At the DD-RSH-CAM level, Zn6S5Te in Cm (+1% uniaxial strain along [010]) shows a computed energy band gap of 2.31 eV.
At the HSE06 level, Ag2In in R3m shows a computed energy band gap of 0.00 eV.
According to HSE12s, V10CrMo in C2/m (remark: doubtful: it relaxed to a cell whose proportions differ from the given one's by over 8%) has a computed energy band gap of 0.00 eV.
At the HSE12 level, Mg2Pd3Sb in P-3m1 shows a computed energy band gap of 0.00 eV.